Calculated properties

Formula & Symmetry & System & Method & Remark & Result \\
\hline
monoclinic ZrO2 & P2_1/c, #14 & complex of Ga at the Zr position and Nb at the Zr position, global-minimum configuration found for each charge state & HSE & the supercell may bias an open shell's anisotropy; its two charges lie on unlike sites or axes; not checked against measurements & Fermi level above EV at which the stable charge state changes between 0 and -1, for a hydrostatic volume change of -1.5% 4.175 eV; Fermi level above EV at which the stable charge state changes between 0 and -1, for a hydrostatic volume change of +1.5% 4.101 eV; (0/-1) charge transition level above the VBM at -2% biaxial strain in the (001) plane 4.336 eV; (0/-1) charge transition level above the VBM at +2% biaxial strain in the (001) plane 4.000 eV; defect level E(0/-1) − Ev, uniaxially stressed along [100] to -1% strain 4.178 eV; defect level E(0/-1) − Ev, uniaxially stressed along [100] to +1% strain 4.079 eV \\
wurtzite GaN & P63mc & Be on Ga's site next to Ca on Ga's site, in its lowest form at each charge & HSE & the pair may not be bound; its two charges lie on unlike sites or axes; not checked against measurements & Fermi level above EV at which the stable charge state changes between -1 and -2, for a hydrostatic volume change of -1.5% 1.461 eV; Fermi level above EV at which the stable charge state changes between -1 and -2, for a hydrostatic volume change of +1.5% 1.410 eV; (-1/-2) charge transition level above the VBM at -2% biaxial strain in the (001) plane 1.465 eV; (-1/-2) charge transition level above the VBM at +2% biaxial strain in the (001) plane 1.234 eV; (-1/-2) charge transition level above the VBM at -1% strain under uniaxial stress along [100], most favorable defect orientation 1.402 eV; (-1/-2) charge transition level above the VBM at +1% strain under uniaxial stress along [100], most favorable defect orientation 1.395 eV \\